Formula & Space group & Case & Method & Remark & Result \\
\hline
Ba$_{3}$AlS$_{4}$Br & Pnma & - & r2SCAN+rVV10 & - & vibrational Helmholtz energy A$_{vib}$ at 50 K 31 meV atom⁻¹; vibrational Helmholtz energy A$_{vib}$ at 100 K 26 meV atom⁻¹; vibrational Helmholtz energy A$_{vib}$ at 200 K 3 meV atom⁻¹; vibrational Helmholtz energy A$_{vib}$ at 298 K -30 meV atom⁻¹; vibrational Helmholtz energy A$_{vib}$ at 600 K -174 meV atom⁻¹; vibrational Helmholtz energy A$_{vib}$ at 1000 K -423 meV atom⁻¹ \\
Bi$_{2}$CoRuO$_{8}$ & Cmmm & 300 K & r2SCAN+U & - & 50% quantile of the κ$_{L}$-weighted phonon frequency distribution 68 1/cm; 90% quantile of the κ$_{L}$-weighted phonon frequency distribution 166 1/cm \\
Ag4Bi3InS8 & R-3m & - & r2SCAN + SOC & The undoped crystal's own electrons and holes change the coefficient by 10 μV/K or more up to 10²⁰ per cm³ at 300 K, up to 10²¹ at 600 K and up to 10²¹ at 900 K, and the second set's often at heavier doping and lower temperature too. Those values hang on the overlap, and on giving electrons and holes the same relaxation time. r2SCAN can close a real gap. HSE06 gives these bands a gap of 0.06 eV & thermopower of the undoped material at room temperature assuming DOS-proportional scattering -85 μV/K; thermopower of the undoped material at 600 K assuming DOS-proportional scattering -86 μV/K; thermopower of the undoped material at 900 K assuming DOS-proportional scattering -74 μV/K \\
InTe (indium monotelluride) & P$\bar{6}$m2 & - & r2SCAN+rVV10 and r2SCAN & - & largest longitudinal component of the piezoelectric stress tensor in any direction 0.01 C m⁻²; longitudinal piezoelectric d constant maximised over direction 0.2 pC/N; highest piezoelectric d constant for shear deformation 0.5 pC/N; magnitude of d$_{h}$ 0.0 pC/N; maximum g$_{33}$ over all directions 2.4 mV m/N; largest electromechanical coupling k_t² 0.0 % \\
Ca2Ag3AsO6 & C2/m & - & r²SCAN & - & effective LO phonon energy ħω_LO 66 meV \\
Ca$_{4}$Hf$_{4}$O$_{11}$ & Pm & - & r²SCAN & - & static dielectric constant ε$_{0}$ 33.9 \\
pyrochlore bismuth platinate & - & - & r²SCAN & has imaginary modes & ion-clamped dielectric constant 8.57; ionic contribution to the dielectric constant 25.7; optical index n 2.93; birefringence 0.000; R (below E$_{g}$) 0.241; electronic polarisability 24.2 Å³ per formula unit \\
ZnInF$_{3}$ & Cmcm & - & r2SCAN and r2SCAN+rVV10 & - & ion-clamped dielectric constant 39.1; optical index n 6.26; birefringence 8.656; R (below E$_{g}$) 0.525; electronic polarisability 16.0 Å³ per formula unit; highest infrared-active longitudinal optical mode frequency 455 1/cm \\
LiCdBO3 & P-6 & - & HSE06 & - & ion-clamped dielectric constant 3.01; optical index n 1.74; birefringence 0.066; R (below E$_{g}$) 0.072; electronic polarisability 6.22 Å³ per formula unit \\
AgScW$_{2}$O$_{8}$ & C2/c & - & r²SCAN & - & constant-volume specific heat (Cv, 298 K) 0.347 J/g·K \\
InGaAlSb$_{3}$ & Imm2 & - & HSE06 + SOC & - & undoped thermopower at 600 K with ∇T along a -463 μV/K; undoped thermopower at 900 K with ∇T along a -343 μV/K; undoped b-axis Seebeck coefficient at 600 K -380 μV/K; undoped b-axis Seebeck coefficient at 900 K -258 μV/K; thermopower S (undoped, c direction, 600 K) -339 μV/K; thermopower S (undoped, c direction, 900 K) -193 μV/K \\
Co$_{2}$MnSe$_{4}$ & C2/m & - & r²SCAN & - & average phonon frequency of the Co atoms 213 1/cm; average phonon frequency of the Mn atoms 146 1/cm; average phonon frequency of the Se atoms 156 1/cm \\